formula; symmetry; system; method; result; lab value
trigonal Te; -; uniaxial [1-100] strain of -4.5%, laterally clamped; PBE+D3(BJ); softest optical mode frequency at q = 0 (negative if unstable) 75.95 1/cm; -
KNbO3; P4mm; +1.6% uniaxial strain along [100]; r2SCAN+D3(BJ); "softest optical mode frequency at q = 0 (negative if unstable) -224.1 1/cm; orientationally averaged electronic relative permittivity ε_r,∞ 5.235; long-wavelength index of refraction (isotropic average) 2.288"; unstrained KNbO3 (Amm2): electronic permittivity = 4.5 (single crystal, at 1060 nm, square of refractive index at 1.06 um), refractive index = 2.33 (at 633 nm)